Calculated properties

| Crystal | System | Functional | CH₃ restoring force (t = 157.25 fs) [eV/Å] | CH₃ restoring force (t = 196.25 fs) [eV/Å] |
|---|---|---|---|---|
| α-cristobalite SiO2(101) with 4.9 OCH3 per nm² | recoil ejection of CH3 from the surface, single 6.186 eV recoil event, entire CH₃ fragment knocked perpendicularly away from the surface, initially held by 1 C–O bond with its C atom 1.02 Å lower than the highest atom, lateral cell area 1.63 nm², 0 K | r2SCAN molecular dynamics | -0.14 | -0.02 |